We ran r2SCAN+rVV10 on Ce₂CI₂ [R3̄m, #166] and found that its distance between the nearest cerium and carbon atoms is 2.68 Å and its distance between the nearest cerium and iodine atoms is 3.22 Å.
We ran r2SCAN+rVV10 on Pb₂MgCl₆ [P4₂/mnm, #136] and found that its distance between the nearest magnesium and chlorine atoms is 2.51 Å and its distance between the nearest lead and chlorine atoms is 2.87 Å.
We ran r2SCAN on BaSr₂In₂ [P4/mbm, #127] and found that its distance between the nearest strontium and indium atoms is 3.40 Å and its nearest-neighbour Ba–Ba distance is 3.82 Å.
We ran r2SCAN on CuZnSe₂ [Pmn2₁, #31] and found that its distance between the nearest copper and selenium atoms is 2.36 Å and its distance between the nearest zinc and selenium atoms is 2.44 Å.
We ran r2SCAN on Li4SrAs2 [R-3m] and found that its distance between the nearest lithium and arsenic atoms is 2.55 Å and its distance between the nearest strontium and arsenic atoms is 3.29 Å.
We ran r2SCAN on Ca3ScSn12 [P4/mmm] and found that its distance between the nearest scandium and tin atoms is 3.23 Å, its nearest-neighbour Sn–Sn distance is 3.23 Å and its distance between the nearest calcium and tin atoms is 3.33 Å.
When Cs₃RbK₄I₈ [R3̄m, #166] is calculated with r2SCAN+rVV10, the distance between the nearest potassium and iodine atoms is 3.52 Å, the distance between the nearest rubidium and iodine atoms is 3.71 Å and the distance between the nearest cesium and iodine atoms is 3.78 Å.
We ran r2SCAN+U on KNi(SO₄)F [Pna2₁, #33] and found that its distance between the nearest sulfur and oxygen atoms is 1.47 Å, its distance between the nearest nickel and fluorine atoms is 1.98 Å and its distance between the nearest potassium and fluorine atoms is 2.55 Å.